DFT results

We ran RPBE on S substituting for Al at the Σ7 (321)[1̄11] symmetric tilt grain boundary in CsCl-type RuAl (one solute atom per 1.00 nm²) (remark: not checked against measurements) and found that its segregation energy at the most stable site, relative to a substitutional site in bulk RuAl (negative = favorable segregation) is -0.92 eV.